crystal, case, theory, remark, result
a-Si3N4 slab terminated by NH2 (4.3 nm⁻²) and NH (4.3 nm⁻²), "reaction [C5H7O2]* + RuO4 → [C5H7O2]O2RuO2* at a full inhibitor layer of acetylacetone (enol) (bound by Hacac + NH2* → C5H7O2* + NH3; 3.4 per nm²), 1.16 nm² supercell, gas pressure 10 Pa", transition-state theory on optB88-vdW//r2SCAN+rVV10, "not checked against measurements; its edge-sharing tetrahedra may be unusually reactive; one patch of a glass that a learned potential made; the product can fall back, so it assumes a further step that takes 1 s; the slab has a lower form; with estimated vibrations", "log10 of the net rate per site in s⁻¹ at 150 °C, for this reaction in the absence of competing ones 3.8; log10 of the net rate per site in s⁻¹ at 250 °C, for this reaction in the absence of competing ones 2.4; log10 of the net rate per site in s⁻¹ at 350 °C, for this reaction in the absence of competing ones 0.0"
clean W(110), "reaction Hf(MeCp)2Me2 → Hf(MeCp)Me2* + MeCp* (Hf(MeCp)2Me2 = dimethylbis(methylcyclopentadienyl)hafnium), 1.13 nm² supercell, gas pressure 10 Pa", transition-state theory on r2SCAN+rVV10, "this method missed its lab check on sticking probabilities; a higher saddle may lie on the way; crowded by its periodic images; no saddle was found; other bonds change too; the adsorbed molecule has a nearly broken bond; the product can fall back, so it assumes a further step that takes 1 s; with estimated vibrations", "log10 of the net rate per site in s⁻¹ at 150 °C, for this reaction in the absence of competing ones -4.3; log10 of the net rate per site in s⁻¹ at 250 °C, for this reaction in the absence of competing ones -3.4; log10 of the net rate per site in s⁻¹ at 350 °C, for this reaction in the absence of competing ones -2.8; log10 of the net rate per site in s⁻¹ at 450 °C, for this reaction in the absence of competing ones -2.4"
chlorine-passivated Si0.5Ge0.5(100)-(2×1) surface with a single Cl on every dimer atom, "reaction SiH4 → SiH3* + H* (opening one of the surface's Si-Ge bonds), 1.22 nm² supercell, gas pressure 10 Pa", transition-state theory on HSE06-D3(BJ)//r2SCAN+rVV10, "r2SCAN+rVV10 missed its lab check on sticking probabilities; one random arrangement of the alloy; the product can fall back, so it assumes a further step that takes 1 s; with estimated vibrations", "log10 of the net rate per site in s⁻¹ at 150 °C, for this reaction in the absence of competing ones -20.0; log10 of the net rate per site in s⁻¹ at 250 °C, for this reaction in the absence of competing ones -15.8; log10 of the net rate per site in s⁻¹ at 350 °C, for this reaction in the absence of competing ones -14.3; log10 of the net rate per site in s⁻¹ at 450 °C, for this reaction in the absence of competing ones -14.0"
clean Ru(0001), "reaction HfCp2Cl2 → Hf(C5H5)2Cl* + Cl* (HfCp2Cl2 = dichlorobis(cyclopentadienyl)hafnium) at a full inhibitor layer of aniline (bound by aniline → C6H6N* + ½ H2; 1.9 per nm²), less one molecule per cell,, 1.57 nm² supercell, gas pressure 10 Pa", transition-state theory on rev-vdW-DF2//r2SCAN+rVV10, not checked against measurements; an unconfirmed saddle; with estimated vibrations, "log10 of the net rate per site in s⁻¹ at 150 °C, for this reaction in the absence of competing ones 4.0; log10 of the net rate per site in s⁻¹ at 250 °C, for this reaction in the absence of competing ones 1.9; log10 of the net rate per site in s⁻¹ at 350 °C, for this reaction in the absence of competing ones -0.7"
hydroxylated m-ZrO2(-111) with 4.5 bridging OH/nm², "reaction O-H* + Ru(EtCp)2 → O-Ru(EtCp)* + EtCpH (Ru(EtCp)2 = bis(ethylcyclopentadienyl)ruthenium) at a full inhibitor layer of acetic acid (bound by AcOH + OH* → C2H3O2* + H2O; 4.5 per nm²), less one molecule per cell,, 1.33 nm² supercell, gas pressure 10 Pa", transition-state theory on ωB97M-V//r2SCAN+rVV10, not checked against measurements; with estimated vibrations, "log10 of the net rate per site in s⁻¹ at 150 °C, for this reaction in the absence of competing ones -28.1; log10 of the net rate per site in s⁻¹ at 250 °C, for this reaction in the absence of competing ones -22.6; log10 of the net rate per site in s⁻¹ at 350 °C, for this reaction in the absence of competing ones -19.3"
"TiN(111), with a full layer of NH in the places of the next N", "reaction N-H* + SiMe3(NMe2) → N-SiMe3* + HNMe2 (SiMe3(NMe2) = (dimethylamino)trimethylsilane), 0.93 nm² cell, gas at 10 Pa", transition-state theory on optB88-vdW//r2SCAN+rVV10, r2SCAN+rVV10 missed its lab check on sticking probabilities, "log10 of the net rate per site in s⁻¹ at 150 °C, for this reaction in the absence of competing ones -27.0; log10 of the net rate per site in s⁻¹ at 250 °C, for this reaction in the absence of competing ones -22.7; log10 of the net rate per site in s⁻¹ at 350 °C, for this reaction in the absence of competing ones -19.7; log10 of the net rate per site in s⁻¹ at 450 °C, for this reaction in the absence of competing ones -17.6"
"methylated amorphous SiO2 (a model of SiOCH), with 2.8 Si-CH3 and 1.4 OH per nm²", "reaction [C2H3O2]* + Ru(C6H6)(chd) → [C2H3O2]Ru(C6H6)* + chd (Ru(C6H6)(chd) = (benzene)(1,3-cyclohexadiene)ruthenium) at a full inhibitor layer of acetic acid (bound by AcOH + OH* → C2H3O2* + H2O; 0.7 per nm²), 1.45 nm² cell, gas at 10 Pa", transition-state theory on ωB97M-V//r2SCAN+rVV10, "not checked against measurements; from a constrained structure, not a true saddle; one patch of a glass that a learned potential made; the products lie above the transition state; the separated products may be too high; the slab may have a lower form; with estimated vibrations", "log10 of the net rate per site in s⁻¹ at 150 °C, for this reaction in the absence of competing ones -37.2; log10 of the net rate per site in s⁻¹ at 250 °C, for this reaction in the absence of competing ones -29.8; log10 of the net rate per site in s⁻¹ at 350 °C, for this reaction in the absence of competing ones -24.9"
amorphous Al2O3 with 7.2 OH per nm², "reaction aniline → NHPh* + H* (by N-H scission), 1.11 nm² cell, gas at 10 Pa", transition-state theory on r2SCAN+rVV10, "this method missed its lab check on sticking probabilities; one patch of a glass that a learned potential made; other bonds change too; the product can fall back, so it assumes a further step that takes 1 s; the slab has a lower form; with estimated vibrations", "log10 of the net rate per site in s⁻¹ at 150 °C, for this reaction in the absence of competing ones -7.8; log10 of the net rate per site in s⁻¹ at 250 °C, for this reaction in the absence of competing ones -7.5; log10 of the net rate per site in s⁻¹ at 350 °C, for this reaction in the absence of competing ones -8.6; log10 of the net rate per site in s⁻¹ at 450 °C, for this reaction in the absence of competing ones -9.4"